We ran r²SCAN on HSE06 geometries on the (Al_{C}–O_{C}) defect complex in cubic diamond (carbon) (charge -2, spin 1/2, about C1 symmetry, nucleus: C with 1 O at 1.29 Å and 3 C at 1.50 to 1.53 Å, 3.0 Å from the atom with the most spin) and found that its Voronoi atomic spin population ρ is 0.030 electrons.
When the band of the antisymmetric N-C stretch of CH3 bonded to N (the higher in wavenumber of 2 such; one mode per cell) at the reacting site after the step O-H* + SiMe2(NMe2)2 → O-SiMe(NMe2)2* + CH4 on amorphous SiO2 with 4.1 OH per nm² (1.5 nm² cell) is calculated with r²SCAN+rVV10 (remark: one small patch, and a learned potential made the glass; the product may have lower forms), the mean bond distance of the stretching bonds is 1.453 Å, the Cartesian IFC between the bonded atoms in the bond direction is 20.9 eV/Å² and the weight of the assigned motion in the band is 64 %.
When an O atom (bonded to 1 In and 2 Ga; 3.53 Å from the defect) at an O vacancy (charge +2; the missing O was bonded to 1 In and 2 Ga; nearest metals Ga at 2.1 Å, In at 2.1 Å, Ga at 2.6 Å, Ga at 3.0 Å and In at 3.5 Å) in amorphous In-Ga-Zn-O (In:Ga:Zn = 1:4:1) is calculated with HSE06 on r²SCAN geometries (remark: such values missed their lab check; a learned potential made the glass), the ¹⁷O C_Q is 5.58 MHz.
We ran RPBE-D3//r²SCAN+rVV10 on SiMe3(NHSiMe3) adsorbed on bare bixbyite In2O3(111) (coverage 0.56 per nm², reacted: split into Si2C5H16N (on O) and CH3 (on O), 1 Si-C bond opened) (remark: not checked against measurements; electrons probably enter the slab's conduction band, so it's sensitive to the cell and method; other products may be lower) and found that its adsorption energy with surface reaction, referenced to the gas-phase molecule (exothermic negative) is -2.14 eV.
We ran LAK ΔSCF on r²SCAN geometries on an O atom (of a hydroxyl; neighbours Ga at 1.90 Å (which has 5 O), In at 2.08 Å (5 O); H at 0.966 Å; 0.97 Å from the defect) at interstitial H (charge +1; as a hydroxyl; nearest metals In at 2.5 Å, Ga at 2.5 Å, Ga at 2.7 Å, Ga at 3.1 Å and Ga at 3.1 Å) in a-In-Ga-O (cation ratio In:Ga = 1:1) (remark: a learned potential made the glass; includes a lasting rearrangement of the glass; without the cell's charged background, about 0.2 eV higher per unit of positive charge) and found that its EB(O 1s) − ⟨EB(O 1s, defect-free film)⟩ is 1.87 eV.
We ran transition-state theory on r²SCAN+rVV10 on a single Au adatom on monolayer 1T-PtSe2 (remark: this method missed its lab check on barriers; may depend on the cell and k-mesh) and found that its k_hop per path along the easiest direction (T = 25 °C) is 1.9e+08 s⁻¹, its k_hop per path along the easiest direction (T = 100 °C) is 1.1e+09 s⁻¹, its k_hop per path along the easiest direction (T = 250 °C) is 7.9e+09 s⁻¹ and its k_hop per path along the easiest direction (T = 400 °C) is 2.4e+10 s⁻¹.
When the etch step (*Si)(*SiF)SiF2 + H2O(g) → (*Si)SiF2(OH) + *SiHF (H2O breaking the Si-Si chain bond; once the site has reacted with 1 F2) on F-terminated Si(110) (one F per surface Si atom) (1.25 nm² slab model) is calculated with r²SCAN+rVV10, the Si-O distance at the transition state (a bond that the reaction forms) is 1.75 Å, the Si-H distance at the transition state (a bond that the reaction forms) is 1.92 Å, the oxygen–hydrogen separation in the transition state for the bond that breaks is 1.10 Å, the scissile Si–Si bond length in the transition-state geometry is 3.26 Å and the TS imaginary frequency (lower bound) is 604 cm^-1.
We ran RPBE//rev-vdW-DF2 on AlCl3 adsorbed on Al/Sc-terminated Al3Sc(111) precovered with 2.5 Me-amd per nm² (2.03 nm² cell, Me-amd: N,N'-dimethylacetamidinate) (remark: the same calculation in rev-vdW-DF2 missed its lab check on clean surfaces; the layer rearranges into a higher form than its reference, and a lower one may exist; the clean surface's cell may differ in width) and found that its ΔE_ads relative to the clean surface (positive = weaker adsorption) is 1.19 eV.
When a hydroxyl's O at interstitial H (charge +1) in a-InGaZnO4 (cooling rate 3 K/ps) is calculated with r²SCAN with half a core hole (remark: such values missed their lab check; a learned potential made the glass; some sites include a lasting rearrangement of the glass), the photon energy at which the O K-edge absorption cross-section rises to 0.25 Mb (mean of 33 sites, 1 eV broadening, calibrated on the experimental ZnO peak) is 533.56 eV, the photon energy at which the O K-edge absorption cross-section rises to 0.25 Mb (lowest of 33 sites, 1 eV broadening, calibrated on the experimental ZnO peak) is 532.64 eV, the maximum O K-edge absorption onset over 33 sites (cross-section threshold 0.25 Mb, 1 eV broadening, calibrated to the measured ZnO peak) is 534.24 eV, the SD (1σ) of the O K-edge XANES onset energy over 33 sites is 0.42 eV, the O K-edge XAS onset energy averaged over the 3 sites coordinated by 2 In (at a cross section of 0.25 Mb, broadened by 1 eV, aligned to the experimental ZnO peak) is 533.14 eV and the average O K-edge NEXAFS onset energy (5 sites each bonded to 2 In and 1 Zn, 0.25 Mb cross-section criterion, 1 eV broadening, aligned using the experimental ZnO peak) is 533.40 eV.
We ran G0W0@ωB97X-D3(BJ)//ωB97X-D3(BJ) on gaseous W(CO)4(NCMe) (name: (acetonitrile)tetracarbonyltungsten) (remark: not checked against measurements) and found that its binding energy of occupied level 7 counted down from the HOMO, degenerate levels counted once is 14.2 eV, its binding energy of occupied level 8 counted down from the HOMO, degenerate levels counted once is 14.9 eV, its binding energy of occupied level 9 counted down from the HOMO, degenerate levels counted once is 15.2 eV, its binding energy of occupied level 10 counted down from the HOMO, degenerate levels counted once is 15.6 eV, its binding energy of occupied level 11 counted down from the HOMO, degenerate levels counted once is 15.7 eV and its binding energy of occupied level 12 counted down from the HOMO, degenerate levels counted once is 15.9 eV.
When a Ga vacancy near the interface between HfO2 and GaN(0001) (depth 0.9 Å in GaN, interface 1 = Ga-polar (0001) GaN meeting HfO2, 3 N + 1 O nearest neighbours) is calculated with HSE06 (remark: one site in one model; a metastable level; this method missed its lab check), the vertical transition level relative to the valence band maximum of GaN, q = -1 → -2 is 2.35 eV, the relaxation energy after the vertical transition from charge -1 to -2 is 0.71 eV, the vertical transition level relative to the valence band maximum of GaN, q = -2 → -1 is 1.00 eV, the relaxation energy after the vertical transition from charge -2 to -1 is 0.64 eV and the 1D configuration coordinate offset ΔQ, charge states -1/-2 is 2.3 amu^½ Å.
When the reaction Al(CH3)2* → AlCH3* + CH3* (decomposition of an adsorbed fragment; the group's CH3 moves to a surface Ge atom that is three or more bonds from its site, and its Al atom bonds to a surface Ge atom that is bonded to its site) at neighbouring atoms of two dimers in one row (Ge-Al(CH3)2 and Ge-CH3) on clean Ge(001)-(2×1) apart from the reaction site (lateral cell area of 2.56 nm²) is calculated with transition-state theory on rev-vdW-DF2//r²SCAN+rVV10 (remark: r2SCAN+rVV10 missed its lab check on barriers; a higher saddle may lie on the way; may be too high, as neighbouring dimers tilt alike at a saddle; the surface rearranged as it relaxed), the common logarithm of the rate constant in s⁻¹ for going from an intermediate over the barrier at 300 °C is 7.7, the common logarithm of the rate constant in s⁻¹ for going from an intermediate over the barrier at 400 °C is 8.5 and the common logarithm of the rate constant in s⁻¹ for going from an intermediate over the barrier at 500 °C is 9.1.
We ran PBEsol on rescaled r²SCAN geometries on a freestanding 0.43-nm-thick (111)-oriented thin film of IrAl (#221) (5 atomic layers, Al-terminated on both sides, T = 300 K, transport along [1-21]) (remark: not checked against measurements) and found that its ballistic conductance normalised to width is 3.66 G₀/nm, its Sharvin conductance per unit cross section GSh/A is 0.658 ×10¹⁵ S/m², its ratio of ballistic conductance per cross-sectional area to that of the bulk is 2.02 and its σ/σ_bulk in the constant relaxation time approximation with τ = τ_bulk is 0.976.
When the elementary step N2H4* → NH2NH* + H* on the Rh(111) surface precovered by 2.5 Me-amd nm⁻² (1.57 nm² cell, Me-amd: N,N'-dimethylacetamidinate) is calculated with r²SCAN+rVV10//rev-vdW-DF2 (remark: the same calculation in rev-vdW-DF2 missed its lab check on clean surfaces' barriers; the slab's lower magnetic state isn't used; the clean surface's cell may differ in width), the difference in gas-referenced transition-state energy between the covered and clean surfaces (covered − clean) is 0.20 eV.
We ran r2SCAN on a Ga atom (neighbours O at 1.83, 1.85, 1.88 and 1.93 Å; nearest metal Zn at 2.92 Å; 3.78 Å from the defect) at an O vacancy (charge +1; the missing O was bonded to 3 Ga; nearest metals Ga at 1.6 Å, Ga at 2.1 Å, Ga at 2.2 Å, Ga at 3.1 Å and Zn at 3.3 Å) in a-Ga-Zn-O (cation ratio Ga:Zn = 2:1) (remark: a learned potential made the glass; this form is never the stable one in HSE06) and found that its s-projected atomic spin population (PAW sphere) is 0.003 electrons, its np↑ − np↓ within the atomic PAW sphere is 0.004 electrons and its d-orbital spin population in the atom's PAW sphere is 0.001 electrons.
When the reaction O-H* + Sn(iPr)(NMe2)3 → O-Sn(iPr)(NMe2)2* + HNMe2 (first ligand exchange) on hydroxylated α-Al2O3(0001) slab carrying 15.3 bridging OH groups per square nanometre (lateral cell size 1.37 nm²) is calculated with r²SCAN+rVV10, the E_HOMO − E_vac of the slab before the reaction step is -5.57 eV, the vacuum-referenced LUMO level of the slab prior to the reaction is -0.60 eV, the top of the slab's occupied states referenced to vacuum after the step once any gaseous product has left is -4.93 eV and the lowest unoccupied orbital energy of the slab on the vacuum scale after the step, once any gaseous product has left is -0.79 eV.
When the reaction La-O + NH3 → La-NH2 + H-O of one molecule with one La-O bond in amorphous-phase La2Si2O7 (one site selected for a low-lying transition state and product, d(La–O) = 2.16 Å, ∠La–O–La = 127° and 138° involving this bond, attacked La with 6 O neighbors, leaving O with 3 La) is calculated with r²SCAN on r²SCAN+rVV10 geometries (remark: not checked against measurements; a learned potential made the glass; the search is unsure in glasses with a metal), the E(pre-reaction complex) − E(empty glass) − E(free molecule) is -0.85 eV.
When a Ga atom (bonded to 5 O; to 4 O without the defect; 3.93 Å from the defect) at an O vacancy (charge +2; the missing O was bonded to 3 Ga; nearest metals Ga at 1.8 Å, Ga at 1.9 Å, Ga at 3.3 Å, Ga at 3.5 Å and Ga at 3.6 Å) in a-In-Ga-O (cation ratio In:Ga = 1:5) is calculated with HSE06 on r²SCAN geometries (remark: such values missed their lab check; a learned potential made the glass; includes a lasting rearrangement of the glass), the C_Q(⁷¹Ga) is 22.3 MHz.
When the (Ge_{Si}–Ge_{Si}) defect complex in β-trisilicon tetranitride (net magnetization 0 μB (q = 0), 1 μB (q = -1)) is calculated with r2SCAN (remark: one charge is never the lowest (negative U); the pair isn't bound at some charges; such values missed their lab check), the Franck–Condon energy EFC in final charge state 0, from the ground-state geometry of initial charge state -1 is 1.65 eV, the Huang-Rhys parameter for charge state 0, from the relaxed geometry of charge state -1 is 36, the effective phonon energy ħΩ in charge state 0, along the 0/-1 configuration coordinate is 42 meV, the effective phonon energy ħΩ in charge state -1, along the 0/-1 configuration coordinate is 39 meV and the emission FWHM at 0 K for hole capture in charge state -1 is 0.68 eV.
We ran r²SCAN+rVV10 on the band of the bend of OH bonded to two Hf (the 3rd highest in wavenumber of 7 such; 2 modes per cell) at the reacting site before the step O-H* + O-Hf(OH)3* → (O)2Hf(OH)2* + H2O (earlier: HfCl4 binds at O-H and loses Cl as HCl, then H2O replaces the grafted group's Cl with OH, releasing HCl (three times)) on hydroxylated (-111) face of monoclinic-phase HfO2 with singly coordinated OH at 2.3 nm⁻² and bridging OH at 2.3 nm⁻² (A_cell = 1.3 nm²) (remark: not checked against measurements) and found that its out-of-plane IR intensity per cell is 92 km/mol.
We ran r2SCAN on O-site N with added F close to the a-Al2O3/a-InGaZnO4 interface (depth in a-InGaZnO4 = 6.5 Å, relative to interface 1) (remark: one site in one model; a metastable level in HSE06; the glass itself may hold the carrier; includes a wider rearrangement of the stack; its depth differs with its charge; the same calculation in HSE06 missed its lab check) and found that its Et − Ev (+3/+2), a-InGaZnO4 is 0.54 eV and its Et − Ev (-1/-2), a-InGaZnO4 is 0.55 eV.
We ran rev-vdW-DF2 on an ordered monolayer of the carboxylic acid C5H10O2 (R-COOH → RCOO* + H*, R = butyl, H* on a surface anion) on unfunctionalized Cu2O(111) (Γ = 4.84 molecules nm⁻², 3/cell) (remark: a non-stoichiometric surface may be more stable; not every molecule is bonded to the surface; protons moved, so the layer isn't quite the equation's product; includes a rearrangement of the surface) and found that its average number of bonds to the surface is 0.67 per molecule.
When the gas-phase dissociative ionization e⁻ + YH(NMe2)2 → YH(NMe2) + NMe2⁺ (rearranged) + 2 e⁻ is calculated with PBE0-D3(BJ)//ωB97X-D3(BJ) (remark: not checked against measurements), the 0 K thermochemical threshold energy is 9.45 eV.
We ran r²SCAN+rVV10 on the reaction Cl* + H* → HCl(g) (recombinative desorption) at two top atoms that face each other across a trough (Al-Cl and Sb-H) on AlSb (110) surface, otherwise clean (lateral cell area of 1.61 nm²) (remark: this method missed its lab check on barriers; a lower path may exist; no saddle was found) and found that its forward reaction barrier, Ea,fwd is 1.37 eV.
When B_{N} in ordered In0.125Al0.875N (#8) (alloy with ordered site occupancy, 2a crystallographic site with 4 adjacent aluminum atoms, 1.94 Å away on average, μi set to the energy per atom of each pure element) is calculated with HSE06 (remark: an unsure finite-size correction; not checked against measurements), the formation energy E_f of the defect with charge +6 for a Fermi level at the top of the valence band is 0.00 eV.
We ran r²SCAN+rVV10 on a wurtzite Al0.67Sc0.33N(0001) film sandwiched between two Mo(110) electrodes under short-circuit boundary conditions (8 cation planes thick, ordered alloy with zigzag chains of the rarer cation, bcc Mo strained to fit the film, abrupt single-domain model, with 1/3 N added for each outermost cation at its top interface, at the top electrode) (remark: this method missed its lab check; an electrode reconstructed; includes any change in the interface's bonding) and found that its ΔφBn on switching P from pointing toward the electrode to pointing away from it is -0.39 eV and its effective screening length λ_eff is -0.016 Å.
When wurtzite AlN alloyed with Sr and Ge at 4.17% and 4.17% of the cation sites, respectively (0 GPa, one Al44Sr2Ge2N48 quasirandom supercell, spatially uniform +P to −P switching through P6_3/mmc) is calculated with r²SCAN+rVV10 (remark: not checked against measurements), the energy barrier to polarisation reversal, ΔEb is 283.1 meV per formula unit, the energy of the switched state referenced to the as-built state, dopants staying on the same sites is 5.2 meV per formula unit and the spontaneous polarisation along c, taken as half the switched charge is 132.2 μC/cm2.
We ran DD-PBE0 on HSE06 geometries on the (Li_{Ga}–Va_{N}) defect complex in wurtzite gallium mononitride (#186) (charge 0, spin 1/2, about Cs symmetry, nucleus: Ga with 4 N at 1.93 to 1.98 Å, 6.21 Å from the atom with the most spin) (remark: this charge is never the stable one) and found that its ⁶⁹Ga quadrupole coupling constant is 9.31 MHz and its Voronoi atomic spin population ρ is 0.003 electrons.
When the (F_{O}–Ti_{Hf}) defect complex in hafnon (hafnium(IV) silicate) (charge 0, spin 1/2, about Cs symmetry, nucleus: Si with 4 O at 1.63 to 1.64 Å, 3.58 Å from the atom with the most spin) is calculated with HSE06, the Voronoi atomic spin population ρ is 0.001 electrons.
We ran optB88-vdW//rev-vdW-DF2 on the reaction SiH3CH3* → CH3* + SiH3* on Si-terminated Mo3Si(110) precovered with 17.7 F per nm² (1.35 nm² cell) (remark: the same calculation in rev-vdW-DF2 missed its lab check on clean surfaces' barriers; the surface itself rearranges; the layer rearranges into a higher form than its reference, and a lower one may exist; only an estimate, as no saddle converged; it binds differently on the clean surface) and found that its difference in gas-referenced transition-state energy between the covered and clean surfaces (covered − clean) is 3.86 eV.
When Nb_{i} in titanium disilicide (#63) is calculated with r2SCAN (remark: not checked against measurements; it pushes an atom of Ti off its site), the solution energy of Nb relative to bulk Nb is 4.39 eV.
We ran RPBE on a single In adatom on bare CoSi2(111), ending in a Si-Co-Si trilayer (remark: the same calculation in r2SCAN+rVV10 missed its lab check on metal adatoms) and found that its adatom binding energy relative to the free atom (negative = bound) is -2.668 eV.